{"formula": "Se6 Sn1 Ta1 Zr1", "sg": "P3m1, #156", "xc": "r²SCAN", "remark": "doubtful: it includes the strain energy of another functional's geometry", "energy of formation [eV per atom]": -0.93}
{"formula": "Mg2Zn3S3Te2", "sg": "R3m", "case": "+1% uniaxial strain along [1-100]", "xc": "GGA-PBEsol", "calculated smallest direct gap [eV]": 0.583}